First-principles data

- bare Al(111), ordered monolayer of the alkyne C8H6 (R-C≡CH → RCC* + ½ H2, R = phenyl), 4.15 molecules per nm², 2 per cell: BEEF-vdW on rev-vdW-DF2 geometries (remark: not checked against measurements) bare-substrate work function 4.27 eV
- pristine (110) facet of Cu, ordered monolayer of the thiol C6H6S (R-SH → RS* + ½ H2, R = phenyl), 4.46 molecules per nm², 2 per cell: optB88-vdW on rev-vdW-DF2 geometries (remark: not checked against measurements; noisy by about 0.05 eV) bare-substrate work function 4.74 eV